Calculated properties

Task: estimate the DFT-PBEsol result for a neutral vacant Si site in SnSiO₄ (Cmmm) (24-atom supercell at +1.5% (010) epitaxial strain, {110} in tetragonal indexing).
Answer: total spin magnetic moment of the cell 3.972 μ_B and maximum local spin moment 0.478 μ_B

Task: estimate the DFT (LDA) result for Zr₃Te₂S (R32).
Answer: formation enthalpy -1.2 eV per atom

Q: What does DFT (LDA) give for a (001) slab of TiNbN₂ (I4₁/amd) (6.4-Å-thick slab)?
A: The DOS within ~0.2 eV of E_F is 0.529 states/eV per atom.

Q: What does HSE06@PBE give for SiGe2N4 (Imma)?
A: The theoretical energy gap is 3.6 eV.

Task: estimate the rigid-ion Morse (force field) result for MgO (magnesium monoxide) (F-43m).
Answer: compression modulus 121 GPa
When MgO (periclase, Fm-3m) is measured, the bulk modulus is 162.2 GPa (adiabatic, ultrasonic).

Task: estimate the DFT-PBEsol result for Co₄Pd₃ (C2/m).
Answer: atomic volume 12 Å^3/atom

Task: estimate the DFT-PBEsol result for the (11-20) surface of Mg2Cd3Te5 (R3m) (4.6 Å film).
Answer: electron affinity χ 3.3 eV

Q: What does PET-OMat-S (machine-learned potential) give for the (110) surface of NbP (I41md) (8.2 Å film)?
A: The specific surface energy is 2.1 J/m2.